HSEsol gives the (10-10) surface of Ca2Mg6Y (P6/mmm) (7.9 Å film) (remark: doubtful: it includes the strain energy of another functional's geometry) a surface energy γ of 0.73 J/m². LDA predicts that NiYb (010) (Pnma, orthorhombic) (7.8 Å thick film) (remark: doubtful: it includes the strain energy of another functional's geometry) has a surface energy γ of 1.39 J/m². LDA gives Bi<sub>2</sub>Br<sub>7</sub>Rb (010) (P-1, triclinic) (9.1 Å thick film) (remark: doubtful: it includes the strain energy of another functional's geometry) a surface energy γ of 0.17 J/m². HSE06 predicts that BaP<sub>2</sub>RhRu (100) (I-4m2, tetragonal) (5.9 Å thick film) (remark: doubtful: it includes the strain energy of another functional's geometry) has a surface energy γ of 1.47 J/m². LDA predicts that Ir<sub>3</sub>Pt (11-20) (R-3m, rhombohedral) (6.8 Å thick film) (remark: doubtful: it includes the strain energy of another functional's geometry) has a surface energy γ of 3.66 J/m². r2SCAN predicts that Mo<sub>3</sub>Ti (010) (Immm, orthorhombic) (4.4 Å thick film) has a surface energy γ of 2.78 J/m². HSE06 predicts that AgScSe<sub>2</sub> (010) (P2<sub>1</sub>2<sub>1</sub>2<sub>1</sub>, orthorhombic) (9.8 Å thick film) has a surface energy γ of 0.46 J/m². r2SCAN predicts that Ag<sub>4</sub>BaPd<sub>2</sub> (100) (I4/mmm, tetragonal) (7.0 Å thick film) has a surface energy γ of 0.82 J/m². HSE12 gives Al<sub>3</sub>Au<sub>3</sub>La (010) (Pmmn, orthorhombic) (10.6 Å thick film) (remark: doubtful: it includes the strain energy of another functional's geometry) a surface energy γ of 1.38 J/m². r2SCAN gives the (110) surface of VMo (Fd-3m) (10.8 Å film) a surface energy γ of 2.91 J/m². PET-MAD-S 1.6 (machine-learned potential) gives the (110) surface of ZrTaC (C2/m) (6.1 Å film) a surface energy γ of 2.98 J/m². SevenNet-0 (machine-learned potential) gives CoLaN<sub>3</sub> (100) (P-1, triclinic) (12.1 Å thick film) a surface energy γ of 0.41 J/m².